DFT results

AuGaHf in #216, +3% biaxial strain in the (001) plane; HSE06; calculated VBM–CBM gap 0.56 eV
Cu3S2Tl in #164, on the lattice of KCu3S2; r2SCAN; average nearest-neighbor distance 2.357 Å; Tl-site bond length averaged over the 6 nearest neighbours 3.313 Å